Computed values

## (111) Heusler LiIrGa₂ surface
DFT-PBE results
workfunction: 3.5 eV

## (100) PdSbSe surface (space group P2₁3)
r2SCAN+rVV10 results
workfunction: 4.9 eV

## LaInSi (space group Imma), (001) surface
DFT-r2SCAN results
workfunction: 4.4 eV

## (100) rock-salt VC surface
DFT-r2SCAN results
workfunction: 4.3 eV
expt.: VC (Fm-3m): work function = 3.85 eV (298 K)